Simulation summary

## Ni<sub>3</sub>N (0001) deposited on Sb<sub>2</sub>Se<sub>3</sub> (100)
r2SCAN+rVV10 with HSE06 band edges results
remark: this method failed a lab check: a barrier's change between two metals on one substrate
n-type Schottky barrier: 1.00 eV
p-type Schottky barrier: 0.34 eV

## Ta<sub>2</sub>N (0001) deposited on La<sub>2</sub>Si<sub>2</sub>O<sub>7</sub> (001)
r2SCAN+rVV10 with HSE06 band edges results
remark: this method failed a lab check: a barrier's change between two metals on one substrate
n-type Schottky barrier: 2.52 eV
p-type Schottky barrier: 4.42 eV

## film of Ru (0001) on LaAlO<sub>3</sub> (10−14) (rhombohedral perovskite type)
r2SCAN+rVV10 with HSE06 band edges results
n-type Schottky barrier: 1.78 eV

## GaN (000-1) covered by Pd<sub>5</sub>B<sub>2</sub>
r2SCAN with HSE06 band edges results
remark: this method failed its lab check
n-type Schottky barrier: 0.40 eV
p-type Schottky barrier: 2.75 eV

## Ge (001) covered by TiSi
r2SCAN with HSE06 band edges results
n-type Schottky barrier: 0.50 eV
p-type Schottky barrier: 0.15 eV

## Zr<sub>0.4</sub>Si<sub>0.6</sub>O<sub>2</sub> deposited on Si
r2SCAN with hybrid band edges results
remark: a learned potential made the glass; this method failed its lab check
CBM of Zr0.4Si0.6O2 relative to Si: 2.07 eV
VBM of Si relative to Zr0.4Si0.6O2: 4.562 eV

## hexagonal C (0001) deposited on LaSF (001)
r2SCAN+rVV10 with HSE06 band edges results
remark: this method failed a lab check: a barrier's change between two metals on one substrate
n-type Schottky barrier: 0.15 eV
p-type Schottky barrier: 2.20 eV

## PdBi<sub>2</sub> contact to 1L-MoTe<sub>2</sub>
r2SCAN+rVV10 with HSE06 band edges results
remark: this method failed a lab check: a barrier's change between two contacts, against spectra
n-type Schottky barrier: 0.362 eV
p-type Schottky barrier: 1.014 eV

## P213 PdGa(100) on C2/c LaNbO4(110)
r2SCAN+rVV10 with HSE06 band edges results
remark: this method failed a lab check: a barrier's change between two metals on one substrate
n-type Schottky barrier: 2.24 eV
p-type Schottky barrier: 3.02 eV

## Ir(111) on SnO2(100) (rutile structure)
r2SCAN+rVV10 with HSE06 band edges results
n-type Schottky barrier: 0.45 eV

## c-BN (110) covered by YSb
r2SCAN with HSE06 band edges results
remark: this method failed its lab check
n-type Schottky barrier: 2.72 eV
p-type Schottky barrier: 3.06 eV

## Pm-3m PdCu3(110) on Ia-3 In2O3(110)
r2SCAN+rVV10 with HSE06 band edges results
remark: this method failed a lab check: a barrier's change between two metals on one substrate
n-type Schottky barrier: 0.00 eV
p-type Schottky barrier: 2.60 eV

## PdHg (110) deposited on CuGaSe<sub>2</sub> (103)
r2SCAN+rVV10 with HSE06 band edges results
remark: this method failed a lab check: a barrier's change between two metals on one substrate
n-type Schottky barrier: 0.73 eV
p-type Schottky barrier: 0.63 eV

## Ta (110) deposited on cubic CdS (110)
r2SCAN+rVV10 with HSE06 band edges results
remark: this method failed a lab check: a barrier's change between two metals on one substrate
n-type Schottky barrier: -0.19 eV
p-type Schottky barrier: 2.30 eV

## LaZn (110) deposited on FeGa<sub>3</sub> (101)
r2SCAN+rVV10 with HSE06 band edges results
remark: this method failed a lab check: a barrier's change between two metals on one substrate
n-type Schottky barrier: 0.44 eV
p-type Schottky barrier: 0.48 eV

## ZnO (10-10) covered by V
r2SCAN with HSE06 band edges results
remark: this method failed its lab check
n-type Schottky barrier: -0.29 eV
p-type Schottky barrier: 2.79 eV